Computed values

- zinc blende ZnS, Co interstitial: HSE06 nearest-neighbour distance dNN of Co (neighbour: S), charge +2 2.30 angstrom, nearest-neighbour distance dNN of Co (neighbour: Zn), charge +1 2.51 angstrom, nearest-neighbour distance dNN of Co (neighbour: S), charge 0 2.19 angstrom